DFT results

## BaTa₂O₆ in P-31m
PBEsol results
elastic constant C13: 51.26 GPa
elastic constant C33: 93.65 GPa
elastic constant C44: 30.48 GPa
Poisson's ratio (Hill average): 0.324
longitudinal speed of sound in a polycrystal: 4.530 km/s
transverse speed of sound in a polycrystal: 2.310 km/s

## Cd₃Hg₃Se₂S₄ in Cm
r2SCAN results
density: 6.316 g/cm³
mean distance to the nearest neighbour: 2.568 Å
lattice constant a: 15.62 Å
lattice constant b: 4.244 Å
lattice constant c: 10.08 Å
β of the conventional cell: 105.4 °

## MgCd₃S₂Se₂ in R3m, +1% biaxial strain in the (0001) plane
r2SCAN+SOC results
volume: 21.2 Å³/atom

## CrB-type TaB, +1.6% biaxial strain in the (001) plane, other dimensions held
r2SCAN results
remark: without LO-TO splitting
top optical phonon: 606 cm-1

## In₃P₂Bi in I-4m2, on the lattice of In3P2Sb
HSE06 results
computed band gap: 0.00 eV

## InGaBSb₃ in Cm
PET-MAD-S 1.6 (machine-learned potential) results
elastic Debye temperature: 268.6 K

## In₅AlSb₅As in P3m1
r2SCAN results
volume: 33.1 Å³/atom

## Rh₂PdZn₃ in P4/mmm, at 8 GPa
r2SCAN results
lowest optical phonon at the zone centre (negative if imaginary): 114.1 cm⁻¹

## YRhAuCu in Pmmm, on the lattice of YRhAuAg
r2SCAN results
density of states within about 0.2 eV of the Fermi level: 0.139 states/eV per atom
Drude plasma energy (mean over directions): 3.502 eV
resistivity times mean free path, ρλ (mean over directions): 34.07 10⁻¹⁶ Ω m²

## zinc-blende AlSb, +2% biaxial strain in the (111) plane, other dimensions held
HSEsol results
computed smallest direct gap: 1.685 eV
experiment: unstrained AlSb (zincblende, F-43m): smallest direct gap 2.22 eV

## CdZnSSe in Pmn2₁
r2SCAN results
static permittivity: 9.2

## MgHgSe₂ in I-42d, -1% uniaxial strain along [001]
r2SCAN results
volume: 27.8 Å³/atom